{"formula": "sp²-bonded amorphous BN", "case": "one HF molecule, at rest in the lowest-energy site of one cell, centered 2.67 Å from the nearest atom of the pristine glass, shortest contact H–N 1.68 Å", "xc": "r2SCAN+rVV10", "remark": "the glass is a bond-switching model; for the intact gas, which may also react with the glass", "highest harmonic vibrational wavenumber of the guest in the rigid glass [1/cm]": 3060, "harmonic vibrational frequency of the guest's 2nd highest mode with the glass atoms frozen [1/cm]": 870, "rigid-host harmonic frequency ω of guest mode 3 (in descending order of frequency) [1/cm]": 850, "4th highest harmonic frequency from the guest-only partial Hessian [1/cm]": 210, "5th highest harmonic frequency from the guest-only partial Hessian [1/cm]": 140, "6th highest harmonic frequency from the guest-only partial Hessian [1/cm]": 100}
{"formula": "OSG (SiCOH) with two methyl groups per three Si atoms (modeled as Si₂₇C₁₈O₄₅H₅₄)", "case": "one CH4 molecule, saddle point at one cell's diffusion bottleneck, centred 1.69 Å from the closest atom of the pristine glass, with a shortest contact of 2.03 Å (H–H)", "xc": "r2SCAN+rVV10", "remark": "the glass is a bond-switching model", "7th highest harmonic frequency from the guest-only partial Hessian [1/cm]": 1340, "8th highest harmonic frequency from the guest-only partial Hessian [1/cm]": 1320, "9th highest harmonic frequency from the guest-only partial Hessian [1/cm]": 1310, "10th highest harmonic frequency from the guest-only partial Hessian [1/cm]": 410, "11th highest harmonic frequency from the guest-only partial Hessian [1/cm]": 260, "12th highest harmonic frequency from the guest-only partial Hessian [1/cm]": 220}
{"formula": "non-crystalline silicon oxycarbide containing 9 atom % C but no H (simulation cell Si₄₂C₁₀O₆₄)", "case": "one He atom, saddle point at a single cell's diffusion bottleneck, in an Si9O9 ring, centered 2.43 Å from the closest atom of the guest-free glass, closest contact d(He–O) = 2.46 Å", "xc": "r2SCAN+rVV10", "remark": "the glass is a bond-switching model", "highest harmonic vibrational wavenumber of the guest in the rigid glass [1/cm]": 310, "harmonic vibrational frequency of the guest's 2nd highest mode with the glass atoms frozen [1/cm]": 180}
{"formula": "methylated silica glass (SiCOH) with equal numbers of methyl groups and Si atoms (simulation cell Si₂₂C₂₂O₃₃H₆₆)", "case": "one H2 molecule, most favorable site in one cell, center to nearest glass atom 2.7 Å before insertion, shortest contact after insertion 2.54 Å for H–H, no thermal motion", "xc": "r2SCAN+rVV10", "remark": "the glass is a bond-switching model", "highest harmonic vibrational wavenumber of the guest in the rigid glass [1/cm]": 4360, "harmonic vibrational frequency of the guest's 2nd highest mode with the glass atoms frozen [1/cm]": 240, "rigid-host harmonic frequency ω of guest mode 3 (in descending order of frequency) [1/cm]": 200, "4th highest harmonic frequency from the guest-only partial Hessian [1/cm]": 200, "5th highest harmonic frequency from the guest-only partial Hessian [1/cm]": 120}
{"formula": "amorphous SiO₂ network", "case": "one He atom, saddle point at a single cell's diffusion bottleneck, in an Si9O9 ring, centered 2.24 Å from the closest atom of the guest-free glass, closest contact d(He–O) = 2.34 Å", "xc": "r2SCAN+rVV10", "remark": "a learned potential made the glass", "highest harmonic vibrational wavenumber of the guest in the rigid glass [1/cm]": 450, "harmonic vibrational frequency of the guest's 2nd highest mode with the glass atoms frozen [1/cm]": 210}
{"formula": "organosilicate glass (SiCOH) with one methyl group to three Si (modelled as Si30C10O55H30)", "case": "one NO molecule, at one cell's bottleneck, centred 2.06 Å from the nearest atom of the undisturbed glass, closest contact N to H 2.42 Å, at the transition state", "xc": "r2SCAN+rVV10", "remark": "the glass is a bond-switching model; the search can miss sites where the gas takes an electron or reacts; the gas only turns or shifts at the saddle; the top is approximate, as no saddle converged", "highest harmonic vibrational wavenumber of the guest in the rigid glass [1/cm]": 1970, "harmonic vibrational frequency of the guest's 2nd highest mode with the glass atoms frozen [1/cm]": 200, "rigid-host harmonic frequency ω of guest mode 3 (in descending order of frequency) [1/cm]": 190, "4th highest harmonic frequency from the guest-only partial Hessian [1/cm]": 140, "5th highest harmonic frequency from the guest-only partial Hessian [1/cm]": 100}
{"formula": "amorphous Si₄O₅N₂ network", "case": "one H2O molecule, at rest in the lowest-energy site of one cell, centered 2.3 Å from the nearest atom of the pristine glass, shortest contact H–O 1.82 Å", "xc": "r2SCAN+rVV10", "remark": "a learned potential made the glass; for the intact gas, which may also react with the glass", "7th highest harmonic frequency from the guest-only partial Hessian [1/cm]": 290, "8th highest harmonic frequency from the guest-only partial Hessian [1/cm]": 270, "9th highest harmonic frequency from the guest-only partial Hessian [1/cm]": 190}
{"formula": "amorphous Si₄₀O₄₀N₁₈C₁₀H₁₄ cell representing SiOCN with 11 at.% H", "case": "one H2O molecule, at rest in the lowest-energy site of one cell, centered 1.97 Å from the nearest atom of the pristine glass, shortest contact H–O 1.88 Å", "xc": "r2SCAN+rVV10", "remark": "the glass is a bond-switching model; for the intact gas, which may also react with the glass", "7th highest harmonic frequency from the guest-only partial Hessian [1/cm]": 200, "8th highest harmonic frequency from the guest-only partial Hessian [1/cm]": 160, "9th highest harmonic frequency from the guest-only partial Hessian [1/cm]": 100}
{"formula": "non-crystalline SiO₂ with 1 mol of OH per 6 mol of Si (simulation cell Si₃₆O₇₅H₆)", "case": "one H2O molecule, at rest in the lowest-energy site of one cell, centered 2.35 Å from the nearest atom of the pristine glass, shortest contact O–H 1.59 Å", "xc": "r2SCAN+rVV10", "remark": "the glass is a bond-switching model", "7th highest harmonic frequency from the guest-only partial Hessian [1/cm]": 260, "8th highest harmonic frequency from the guest-only partial Hessian [1/cm]": 170, "9th highest harmonic frequency from the guest-only partial Hessian [1/cm]": 80}
{"formula": "amorphous InGaZnO4", "case": "one H2O molecule, at one cell's lowest site, centred 2.33 Å from the nearest atom of the undisturbed glass, closest contact H to O 1.48 Å, at rest", "xc": "r2SCAN+rVV10", "remark": "a learned potential made the glass; bonds of the glass change; for the intact gas, which may also react with the glass", "highest harmonic vibrational wavenumber of the guest in the rigid glass [1/cm]": 3140, "harmonic vibrational frequency of the guest's 2nd highest mode with the glass atoms frozen [1/cm]": 2330, "rigid-host harmonic frequency ω of guest mode 3 (in descending order of frequency) [1/cm]": 1680, "4th highest harmonic frequency from the guest-only partial Hessian [1/cm]": 1120, "5th highest harmonic frequency from the guest-only partial Hessian [1/cm]": 950, "6th highest harmonic frequency from the guest-only partial Hessian [1/cm]": 790}
{"formula": "phosphosilicate glass with one P to eight Si (modelled as Si32P4O74)", "case": "one Ne atom, at one cell's lowest site, centred 2.96 Å from the nearest atom of the undisturbed glass, closest contact Ne to O 2.97 Å, at rest", "xc": "r2SCAN+rVV10", "remark": "the glass is a bond-switching model", "highest harmonic vibrational wavenumber of the guest in the rigid glass [1/cm]": 90, "harmonic vibrational frequency of the guest's 2nd highest mode with the glass atoms frozen [1/cm]": 70, "rigid-host harmonic frequency ω of guest mode 3 (in descending order of frequency) [1/cm]": 50}
{"formula": "C₉₆H₅₄ model of a-C:H at 36 at% H", "case": "one Kr atom, at rest in the lowest-energy site of one cell, centered 2.89 Å from the nearest atom of the pristine glass, shortest contact Kr–H 2.90 Å", "xc": "r2SCAN+rVV10", "remark": "the glass is a bond-switching model", "highest harmonic vibrational wavenumber of the guest in the rigid glass [1/cm]": 60, "harmonic vibrational frequency of the guest's 2nd highest mode with the glass atoms frozen [1/cm]": 30, "rigid-host harmonic frequency ω of guest mode 3 (in descending order of frequency) [1/cm]": 30}
{"formula": "hydrogenated amorphous silicon carbonitride (SiCN:H) with 21% H (modelled as Si46N32C26H28)", "case": "one CO2 molecule, at one cell's lowest site, centred 2.44 Å from the nearest atom of the undisturbed glass, closest contact C to H 2.52 Å, at rest", "xc": "r2SCAN+rVV10", "remark": "the glass is a bond-switching model; for the intact gas, which may also react with the glass", "7th highest harmonic frequency from the guest-only partial Hessian [1/cm]": 90, "8th highest harmonic frequency from the guest-only partial Hessian [1/cm]": 70, "9th highest harmonic frequency from the guest-only partial Hessian [1/cm]": 50}
{"formula": "Si₃₆N₂₂C₂₈H₅₄ model of a-SiCN:H at 39 at% H", "case": "one Kr atom, saddle-point configuration, bottleneck ring of one model cell (13 Si, 10 C, 3 N), center-to-nearest-atom distance 1.66 Å in the undisturbed glass, minimum contact distance 2.51 Å (Kr···H)", "xc": "r2SCAN+rVV10", "remark": "the glass is a bond-switching model", "highest harmonic vibrational wavenumber of the guest in the rigid glass [1/cm]": 140, "harmonic vibrational frequency of the guest's 2nd highest mode with the glass atoms frozen [1/cm]": 100}
{"formula": "bridged organosilica glass (SiCOH) with 25% CH₂ and 75% O bridges (simulated as Si₃₂C₁₆O₄₈H₃₂)", "case": "one Ne atom, saddle-point configuration, bottleneck ring of one model cell (8 Si, 2 C, 6 O), center-to-nearest-atom distance 2.15 Å in the undisturbed glass, minimum contact distance 2.24 Å (Ne···H)", "xc": "r2SCAN+rVV10", "remark": "the glass is a bond-switching model", "highest harmonic vibrational wavenumber of the guest in the rigid glass [1/cm]": 260, "harmonic vibrational frequency of the guest's 2nd highest mode with the glass atoms frozen [1/cm]": 170}
{"formula": "amorphous Al2SiO5", "case": "one Ar atom, at one cell's bottleneck, in a ring of 4 Al, 2 Si and 6 O atoms, centred 1.96 Å from the nearest atom of the undisturbed glass, closest contact Ar to O 2.55 Å, at the transition state", "xc": "r2SCAN+rVV10", "remark": "a learned potential made the glass; bonds of the glass change", "highest harmonic vibrational wavenumber of the guest in the rigid glass [1/cm]": 280, "harmonic vibrational frequency of the guest's 2nd highest mode with the glass atoms frozen [1/cm]": 210}